When the (001) face of Ni14CuZn5N4 (P4/m, tetragonal) is calculated with the study of adsorption in HSE06 (starting from r2SCAN's structures), the DFT-HSE06 adsorption energy of atomic nitrogen is -1.13 eV, the DFT-HSE06 adsorption energy of atomic oxygen is -0.55 eV and the HSE06 adsorption energy of N relative to that of O is -0.58 eV.